| Crystal | System | Method | Remark | s-channel spin population in the atom's projector augmented-wave sphere [electrons] | on-site p spin magnetisation within the PAW radius [electrons] | Local d spin magnetization in the PAW sphere [electrons] |
|---|---|---|---|---|---|---|
| amorphous InGaZnO4 (cooled at 3 K/ps) | Zn atom (neighbours O at 1.90, 1.94, 1.99 and 2.33 Å; H at 1.81 Å; nearest metal Zn at 2.78 Å; 1.81 Å from the defect) at interstitial H (charge 0; as H on metal; nearest metals Zn at 1.8 Å, Zn at 2.1 Å, In at 2.6 Å, Zn at 2.8 Å and In at 3.1 Å) | HSE06 on r2SCAN geometries | a learned potential made the glass; the structure isn't a minimum in HSE06; this form is never the stable one in HSE06 | -0.006 | 0.022 | 0.045 |